DFT results

## Sn2Ir2Ba(101) (I4/mmm, no. 139), 12.5 Å film
HSE06 results
calculated band gap: 0.00 eV